Simulation summary

When the tetragonal BaPt₂Zn₄ (100) surface (P4₂/mnm) (7.9 Å thin film) is calculated with DFT-PBEsol, the surface energy γ is 1.21 J m⁻².

We ran PET-MAD-S 1.6 (machine-learned potential) on the (100) surface of stannite Cu2CdSiTe4 (I-42m) (9.1 Å film) (remark: doubtful: the cells may differ in a second way, such as a distortion that only some of them made, so their differences needn't come from the stated change) and found that its surface energy γ is 0.66 J m⁻².